Calculated properties

When the Cu_Si defect in 3C-SiC in F-43m, cubic (3C polytype, charge -2, spin 1/2, about C1 symmetry, nucleus: C with 3 Si at 1.81 to 1.83 Å and 1 Cu at 2.02 Å, 2.02 Å from the atom with the most spin) is calculated with r2SCAN on HSE06 geometries, the spin density integrated over the atom's Voronoi cell is 0.122 electrons.
We ran DFT-HSE06 on the Ta_Hf-Sr_Hf complex in monoclinic HfO₂ in P2₁/c, monoclinic (charge -2, spin 1/2, about C1 symmetry, nucleus: Ta with 7 O at 1.94 to 2.29 Å, part of the defect and with the most spin) and found that its spin density integrated over the atom's Voronoi cell is 0.669 electrons, its site-projected net spin of s character (PAW sphere) is 0.080 electrons, its p-orbital spin population in the atom's PAW sphere is 0.001 electrons, its d contribution to the site's PAW-sphere spin magnetisation is 0.660 electrons and its f component of the site's PAW-sphere spin magnetisation is 0.001 electrons.
When the Cr_Zr defect in m-ZrO₂ (charge +1, spin 1/2, about C1 symmetry, nucleus: Cr with 6 O at 1.62 to 2.28 Å, part of the defect and with the most spin) is calculated with DFT-HSE06, the spin density integrated over the atom's Voronoi cell is 1.188 electrons, the site-projected net spin of s character (PAW sphere) is 0.008 electrons, the p-orbital spin population in the atom's PAW sphere is 0.013 electrons and the d contribution to the site's PAW-sphere spin magnetisation is 1.174 electrons.
We ran DD-PBE0 on HSE06 geometries on the Ca_Ga-Al_Ga complex in β-Ga₂O₃ in C2/m, monoclinic (charge +1, spin 1, on the Ga site with 6 O at a mean 2.00 Å and the Ga site with 6 O at a mean 2.00 Å, about C1 symmetry, nucleus: Ca with 6 O at 2.12 to 2.31 Å, part of the defect, 2.31 Å from the atom with the most spin) and found that its spin density integrated over the atom's Voronoi cell is -0.004 electrons.